{"formula": "Y2CF2", "sg": "P-3m1", "case": "(11-20) surface, 10.9 Å film", "xc": "r2SCAN+D3(BJ)", "electron affinity χ [eV]": 1.65}
{"formula": "lanthanum gallium telluride (La2GaTe)", "sg": "Cmcm", "xc": "r2SCAN+SOC", "calculated band gap [eV]": 0.00}
{"formula": "Mo2Pd3 intermetallic", "sg": "I4/mmm", "xc": "r2SCAN", "calculated band gap [eV]": 0.00}
{"formula": "Y2CuSe", "sg": "P21/m", "case": "neutral Y interstitial, 32-atom cell, from the pure elements", "xc": "PET-OMAD-S (machine-learned potential)", "ΔE_f [eV]": 3.14}
{"formula": "Ba2ScPd4Sb3", "sg": "P-4m2", "xc": "AM05", "remark": "doubtful: it includes the strain energy of another functional's geometry", "formation enthalpy [eV/atom]": -0.83}
{"formula": "Ni5GeAs2", "sg": "Immm", "case": "(001) surface, 11.2 Å film", "xc": "PET-OMat-S (machine-learned potential)", "specific surface energy [J m-2]": 1.05}
{"formula": "Mo2STe3", "case": "As_Te center (site 2 of 3) in a sheet, 1 in 18", "xc": "PBEsol", "remark": "doubtful", "E_vac − E_F [eV]": 5.14}
{"formula": "NbW5Ga2 intermetallic", "sg": "P-4m2", "xc": "PBEsol", "formation enthalpy [eV/atom]": -0.04}
{"formula": "Ti3AgCu4 intermetallic", "sg": "Pmm2", "case": "Va_Cu× center (next to 4 Cu and 8 Ti), 32-atom cell", "xc": "rev-vdW-DF2", "N(E) within ~0.4 eV of E_F [states/eV per atom]": 0.860}
{"formula": "Sr2Pd5Au5 intermetallic", "sg": "Pmmm", "xc": "PBEsol", "N(E) within ~0.4 eV of E_F [states/eV per atom]": 0.483}
{"formula": "iron zirconium germanide (Fe6ZrGe4)", "sg": "R-3m", "case": "(0001) surface, 19.7 Å film", "xc": "SOGGA", "remark": "not the ground state", "N(E) within ~0.2 eV of E_F [states/eV per atom]": 1.009, "spin polarisation near the Fermi level [%]": -12.90, "largest atomic spin magnetic moment [μB]": 2.434}
{"formula": "WCo5Pt6 intermetallic", "sg": "Cmmm", "case": "(010) surface, 11.3 Å film", "xc": "PBEsol", "net magnetization [μ_B/atom]": 0.74}
{"formula": "Nb4MnFe3 intermetallic", "sg": "Im-3m", "xc": "HISS", "N(E) within ~0.4 eV of E_F [states/eV per atom]": 0.422, "spin polarisation near the Fermi level [%]": 21.78, "largest atomic spin magnetic moment [μB]": 3.383}
{"formula": "vanadium tungsten boride (VW2B2)", "sg": "P4/mbm", "case": "Ga_B center, 1 in 12", "xc": "PBEsol", "substitution energy E_sub [eV]": 2.99}
{"formula": "Ga7P2Sb5", "sg": "Cm", "case": "neutral Sb-on-P antisite (site 1 of 2), 42-atom cell", "xc": "r2SCAN", "calculated E_gap (HOMO-LUMO) [eV]": 0.000}
{"formula": "rubidium silver iodide (RbAgI2)", "sg": "I-4m2", "case": "(100) surface, 9.0 Å film", "xc": "r2SCAN", "electron affinity χ [eV]": 2.67}
{"formula": "WCo3 intermetallic", "sg": "Pmmn", "case": "(100) surface, 6.1 Å film", "xc": "PBEsol", "net magnetization [μ_B/atom]": 0.50}
{"formula": "Ti4Ru", "sg": "R-3m", "case": "(10-10) surface, 7.7 Å film", "xc": "r2SCAN", "E_vac − E_F [eV]": 3.46}
{"formula": "neodymium thallium sulfide (NdTlS2)", "sg": "R-3m", "xc": "TM", "calculated band gap [eV]": 0.72}
{"formula": "cesium mercury bismuth fluoride (CsHgBiF6)", "sg": "P312", "case": "(11-20) surface, 12.5 Å film", "xc": "r2SCAN+D4", "IP [eV]": 6.85}
{"formula": "La8Sb5S3", "sg": "R-3m", "xc": "PBEsol", "formation enthalpy [eV/atom]": -1.59}
{"formula": "gold indium antimonide (AuInSb)", "sg": "F-43m", "xc": "r2SCAN", "lattice constant a [Å]": 6.719}
{"formula": "Cd3ZnSTe3", "sg": "R3m", "case": "(11-20) surface, 11.0 Å film", "xc": "r2SCAN", "electron affinity χ [eV]": 3.90}
{"formula": "WRuCu2Al6", "sg": "Amm2", "case": "(010) surface, 4.3 Å film", "xc": "PET-OMAD-S (machine-learned potential)", "specific surface energy [J m-2]": 1.55}